[rev-vdW-DF2] reaction Cu(P(CH3)3)(Cp)* → Cu(cyclo[CCHCHCHCH])(P(CH3)3)* + H* on Al-terminated θ-CuAl2(001) precovered with 16.4 H per nm², lateral cell area: 1.83 nm² (remark: this method missed its lab check on clean surfaces' barriers; the surface itself rearranges; the layer rearranges into a higher form than its reference, and a lower one may exist; may include a further rebuilding of the surface): activation energy from the adsorbed reactant = 1.57 eV, transition-state energy relative to the gas-phase reactant = 0.66 eV, ETS(covered) − ETS(clean), both relative to the gas phase = 1.38 eV
[rev-vdW-DF2] decomposition of surface-bound CH3CHCHCH2 to surface-bound CH2CHCHCH2 and hydrogen adatom on Ir(100) (remark: this method missed its lab check): activation energy from the adsorbed reactant = 0.36 eV
[rev-vdW-DF2] CH2C(CH)CH2* → CH2C(C)CH2* + H* on Al/Ru-terminated RuAl(110) (remark: this method missed its lab check): activation energy from the adsorbed reactant = 0.58 eV
[r2SCAN+rVV10//rev-vdW-DF2] the reaction HCOOH* → HCOO* + H* on Mo(110) precovered with 2.7 CH2CHCH2 per nm², 1.12 nm² cell (remark: the same calculation in rev-vdW-DF2 missed its lab check on clean surfaces' barriers; further bonds break past the saddle): activation energy from the adsorbed reactant = 0.41 eV, Ea,rev (from separately adsorbed products) = 1.83 eV, ETS(covered) − ETS(clean), both relative to the gas phase = -0.02 eV
[RPBE//rev-vdW-DF2] elementary step cyclo[C(CH2CH3)CH(O)CHCHCH]* → (EtCp)* + O* over Rh(100): activation energy from the adsorbed reactant = 0.72 eV
[r2SCAN+rVV10//rev-vdW-DF2] elementary step H2O* → OH* + H* on the Ru(10-15) surface precovered by 2.4 Me-amd nm⁻², 1.69 nm² cell, Me-amd: N,N'-dimethylacetamidinate (remark: the same calculation in rev-vdW-DF2 missed its lab check on clean surfaces' barriers): activation energy from the adsorbed reactant = 0.72 eV, Ea,rev (from separately adsorbed products) = 1.49 eV
[optB88-vdW//rev-vdW-DF2] reaction Zr(CH3O)(MeCp)2(CH3)* → Zr(CH3O)(MeCp)2* + CH3* on Al-terminated D023-ZrAl3(110) (remark: the same calculation in rev-vdW-DF2 missed its lab check): activation energy from the adsorbed reactant = 0.47 eV, transition-state energy relative to the gas-phase reactant = -1.00 eV
[RPBE//rev-vdW-DF2] reaction cyclo[C(CH2CH3)CH2CH2CHCH]* → EtCpH* + H* on Al-terminated Ni2Al3(10-11), EtCpH: 1-ethylcyclopentadiene: activation energy from the adsorbed reactant = 1.15 eV
[r2SCAN+rVV10//rev-vdW-DF2] the reaction CH3CCH* → CH2CCH* + H* on Mo/Si-terminated tetragonal MoSi2(110) (remark: the same calculation in rev-vdW-DF2 missed its lab check): activation energy from the adsorbed reactant = 1.01 eV, transition-state energy relative to the gas-phase reactant = -2.14 eV
[r2SCAN+rVV10//rev-vdW-DF2] Cp abstraction from adsorbed AlH2Cp, giving adsorbed AlH2 and adsorbed Cp, on Al/Co-terminated CoAl(110) (remark: the same calculation in rev-vdW-DF2 missed its lab check; an adsorbate's ring lies on the surface, and has nearly left its metal; the energy of spin polarization is rev-vdW-DF2's; the program warned about an electronic state; the slab's lower magnetic state isn't used): activation energy from the adsorbed reactant = 0.74 eV
[RPBE//rev-vdW-DF2] reaction Ta((CH3)3CN)(N(CH3)2)3(NH3)* → Ta((CH3)3CN)(N(CH3)2)2(NH3)* + N(CH3)2* on N-terminated ε-TaN(10-11) (remark: a pose with a barely broken bond is lower; the top lies below the separated reactants or products): activation energy from the adsorbed reactant = -0.04 eV
[optB88-vdW//rev-vdW-DF2] CH3N(CH3)CH2CH2NCH3(a) → CH3N(CH3)CH2CH2NCH2(a) + H(a) on the Al-terminated (100) face of NiAl (remark: the same calculation in rev-vdW-DF2 missed its lab check; the barrier may be too low, as DFT didn't follow the whole path): activation energy from the adsorbed reactant = 0.92 eV
[rev-vdW-DF2] the reaction SiHCl3* → SiCl3* + H* on Si-terminated C54-TiSi2(111) precovered with 4.4 CH3CH(CH3)O per nm², 1.36 nm² cell (remark: this method missed its lab check on clean surfaces' barriers; the surface itself rearranges; the layer rearranges into a lower form than its reference; the layer has a lower arrangement that the search missed; the barrier may be too high, as the path starts above the reactants' lowest state; counts from the reactant's rearranged layer; the top may be too high, as its layer is in a higher form than the reactant's; the search may have missed a lower arrangement of the layer; the barrier may be too low, as DFT didn't follow the whole path): activation energy from the adsorbed reactant = 1.67 eV
[rev-vdW-DF2] AlH(CH3)2* → Al(CH3)2* + H* on Al-terminated Al3Ti(110) with 17.1 Al/nm² preadsorbed, lateral cell area: 1.4 nm² (remark: this method missed its lab check on clean surfaces' barriers): activation energy from the adsorbed reactant = 0.44 eV, Ea,rev (from separately adsorbed products) = 0.26 eV, transition-state energy relative to the gas-phase reactant = -0.74 eV, ETS(covered) − ETS(clean), both relative to the gas phase = 0.36 eV
[optB88-vdW//rev-vdW-DF2] Ni(CH2CHCH2)2* dissociation to Ni(CH2CHCH2)* + CH2CHCH2* on Si-precovered NiSi(111) (Ni/Si termination, 2.6 Si adatoms nm⁻²), lateral cell area: 1.16 nm² (remark: the same calculation in rev-vdW-DF2 missed its lab check on clean surfaces' barriers): activation energy from the adsorbed reactant = 0.24 eV, transition-state energy relative to the gas-phase reactant = -1.57 eV, ETS(covered) − ETS(clean), both relative to the gas phase = 1.01 eV
[optB88-vdW//rev-vdW-DF2] SiCl2CH3(ads) → CH3(ads) + SiCl2(ads) on ScSi(010) (Sc/Si termination, cell axes c < a < b) (remark: the same calculation in rev-vdW-DF2 missed its lab check; only an estimate, as no saddle converged): activation energy from the adsorbed reactant = 0.59 eV